PtNi$_3$Si$_4$ in Pm, no. 6, +1.5% uniaxial strain along [010]; DFT (PBE); cell volume per atom: 13 Å3/atom
La2FeAlO6 in P4/mmm; RPBE; DOS within ~0.2 eV of E$_F$: 0.257 states/eV per atom; DOS spin polarization near E$_F$: -58.02 %